Simulation summary

Compound; System; Method; Remark; Transition-state Si–H bond length for the bond being broken [Å]; Magnitude of the imaginary frequency at the transition state in the rigid-slab approximation [1/cm]; net Bader charge on the adsorbate in the activated complex [e]; ΔZPE‡ (forward) [eV]
H loss from SiH₃CH₃* to give SiH₂CH₃* and H* on the Si-terminated (110) facet of Mo₃Si already carrying 17.0 O adatoms per nm²; surface cell area 1.35 nm²; rev-vdW-DF2; "the layer has a lower arrangement that the search missed; the surface itself rearranges; counts from the reactant's rearranged layer; the top may be too high, as its layer is in a higher form than the reactant's; the search may have missed a lower arrangement of the layer; may include a further rebuilding of the surface"; 2.08; 918; -0.13; -0.07